GdMgAlO4 (Pnma); DFT (r2SCAN) (remark: the magnetic order is undecided); maximum local moment m_max 6.84 μ_B; net magnetization 0.00 T; energy by which FM order is favored over the best competing order 0.0 meV per magnetic atom
Ba2Mg2Zn2B3As4N3 (P321, No. 150); hybrid DFT (HSE06); computed Eg^dir 1.53 eV; computed band gap including spin-orbit coupling 1.42 eV
NiRu3Al4 (P4/mmm, No. 123); DFT (r2SCAN); shear modulus 120 GPa; Young's modulus 303 GPa
BN (R3m, No. 160); DFT (r2SCAN); D_calc 3.50 g/cc; energy relative to competing phases 74 meV atom⁻¹; cohesion energy 6.80 eV atom⁻¹ [lab value: BN (cubic, F-43m): density = 3.49 g/cm³ (polycrystal, compact pressed at 2440 C, no residual graphitic BN, water immersion); BN (phase not stated): cohesive energy = 6.68 eV per atom (heats of formation)]